Computed values

Co2AlSi2 (P-3m1, trigonal), -3% equibiaxial strain in (0001)
functional: PBEsol
electronic density of states near the Fermi level (within about 0.2 eV): 0.260 states/eV per atom
E_strain: 27.09 meV atom⁻¹
⟨σ_∥⟩ (tension positive): -12.35 GPa

Ta5Mn4Fe (P4/mmm, tetragonal), P = 16 GPa
functional: PBEsol+SOC
electronic density of states near the Fermi level (within about 0.2 eV): 0.405 states/eV per atom
maximum local spin moment: 0.779 Bohr magnetons
maximum absolute site-resolved orbital moment m_orb: 0.031 Bohr magnetons

ZrTi2Mo (P4/mmm)
functional: SCAN
electronic density of states near the Fermi level (within about 0.2 eV): 1.528 states/eV per atom
Fermi-surface average of v_F: 2.822 10⁵ m/s

MoNi3Cu4 (P-4m2), on the lattice of CoNi3Cu4
functional: LDA
electronic density of states near the Fermi level (within about 0.2 eV): 1.055 states/eV per atom

Hf5MoCo4 (P4/mmm, tetragonal)
functional: LDA
electronic density of states near the Fermi level (within about 0.2 eV): 1.017 states/eV per atom
spin polarisation near the Fermi level: -1.43 %
maximum local spin moment: 0.451 Bohr magnetons

Hf3TiPt6 (Amm2), +1% biaxial strain in the (001) plane
functional: WC
electronic density of states near the Fermi level (within about 0.2 eV): 0.507 states/eV per atom

W2MoCo3 (Pmm2, orthorhombic), P = 6 GPa
functional: rev-vdW-DF2
electronic density of states near the Fermi level (within about 0.2 eV): 1.137 states/eV per atom

CdSnBi2 (Fm-3m, cubic), P = 6 GPa
functional: HSE06
electronic density of states near the Fermi level (within about 0.2 eV): 0.494 states/eV per atom
Fermi-surface average of v_F: 10.05 10⁵ m/s

InSbTe2 (R3m, rhombohedral)
functional: SCAN
electronic density of states near the Fermi level (within about 0.2 eV): 0.064 states/eV per atom

CoPt2Cu3 (Pmmm, orthorhombic), +1.5% biaxial strain parallel to (001), zero out-of-plane strain
functional: LDA
electronic density of states near the Fermi level (within about 0.2 eV): 0.746 states/eV per atom
spin polarisation near the Fermi level: -46.14 %
maximum local spin moment: 1.809 Bohr magnetons
element-resolved orbital moment for the most magnetic element: 0.017 Bohr magnetons
E_strain: 8.617 meV atom⁻¹
⟨σ_∥⟩ (tension positive): 7.199 GPa

Ir2AgCu3Al2 (R3m, rhombohedral)
functional: mBEEF
electronic density of states near the Fermi level (within about 0.2 eV): 0.418 states/eV per atom

Sr2FeMoO6 (Fm-3m, cubic)
functional: PBEsol
electronic density of states near the Fermi level (within about 0.2 eV): 0.170 states/eV per atom
spin polarisation near the Fermi level: -96.99 %
maximum local spin moment: 3.704 Bohr magnetons